Calculated properties

PBEsol run on ordered GaP₀.₆As₀.₄ [No. 5], -2% biaxial strain parallel to (010) finished: hole mass (harmonic mean over directions) = 0.169 m_e, energy relative to the unstrained cell = 7.448 meV/atom, mean in-plane stress, positive in tension = -2.795 GPa
r2SCAN run on ordered Sn₀.₂₅Si₀.₇₅O₂ [No. 5], +3% biaxial strain parallel to (001) (remark: doubtful: the cell's symmetry or starting geometry may have kept it from a lower structure) finished: hole mass (harmonic mean over directions) = 3.152 m_e, energy relative to the unstrained cell = 1.473 meV/atom
GLLB-SC run on silicon(IV) oxide (SiO₂) [No. 1], +1% strain applied along the [100] axis (remark: doubtful) finished: hole mass (harmonic mean over directions) = 5.541 m_e
HSE03 run on ZnAlGaSe2Te2 [C2] (remark: doubtful) finished: hole mass (harmonic mean over directions) = 0.276 m_e
HSE06 run on CsYCdCl₆ [No. 149] (remark: doubtful) finished: hole mass (harmonic mean over directions) = 8.031 m_e
r²SCAN+D4 run on CsNaInBi [No. 160] finished: hole mass (harmonic mean over directions) = 0.392 m_e
PBEsol run on RaMnTeO₆ [No. 149], external pressure of 2 GPa finished: hole mass (harmonic mean over directions) = 2.965 m_e, largest spin moment on one atom = 2.666 μB, magnetocrystalline anisotropy (positive for an easy axis) = -0.007 meV/atom, magnetocrystalline anisotropy per volume (positive for an easy axis) = -0.081 MJ/m³, orbital moment of the most magnetic element = -0.025 μB
MS2 run on NaBaHgBi [F-43m] (remark: doubtful) finished: hole mass (harmonic mean over directions) = 0.194 m_e
SCAN run on B₅AlN₄As₂ [No. 146] finished: hole mass (harmonic mean over directions) = 0.451 m_e
LAK run on rhombohedral lanthanum aluminum oxide [No. 167] (remark: doubtful) finished: hole mass (harmonic mean over directions) = 1.647 m_e
r²SCAN+SOC run on SnPb₂TeO₄Br₂ [No. 38], -2.4% biaxial strain parallel to (100) finished: hole mass (harmonic mean over directions) = 1.004 m_e, energy relative to the unstrained cell = 7.506 meV/atom, mean in-plane stress, positive in tension = -2.608 GPa
PBEsol run on AgAlTe2 [I-42d], +1.5% biaxial strain in the (100) plane finished: hole mass (harmonic mean over directions) = 0.233 m_e, energy relative to the unstrained cell = 2.049 meV/atom, mean in-plane stress, positive in tension = 0.771 GPa